Simulation summary

With binary-encounter-Bethe (BEB) theory on Hartree-Fock orbitals with an ωB97M-V threshold, we obtain for gaseous RhH(chd) (name: (1,3-cyclohexadiene)hydridorhodium) (remark: not checked against measurements; Hartree-Fock's electronic state may differ from DFT's) a total electron-impact ionization cross section at 8 eV of 0.163 Å², a total electron-impact ionization cross section at 10 eV of 0.749 Å², a total electron-impact ionization cross section at 12 eV of 1.88 Å², a total electron-impact ionization cross section at 15 eV of 4.10 Å², a total electron-impact ionization cross section at 20 eV of 8.23 Å² and a total electron-impact ionization cross section at 30 eV of 14.3 Å².
Calculations on gaseous W(NtBu)2(NMe2) (name: bis(tert-butylimido)(dimethylamido)tungsten) with binary-encounter-Bethe (BEB) theory on Hartree-Fock orbitals with an ωB97M-V threshold (remark: not checked against measurements; Hartree-Fock's electronic state may differ from DFT's) yield a total electron-impact ionization cross section at 8 eV of 0.116 Å², a total electron-impact ionization cross section at 10 eV of 0.490 Å², a total electron-impact ionization cross section at 12 eV of 1.64 Å², a total electron-impact ionization cross section at 15 eV of 4.58 Å², a total electron-impact ionization cross section at 20 eV of 12.5 Å² and a total electron-impact ionization cross section at 30 eV of 24.4 Å².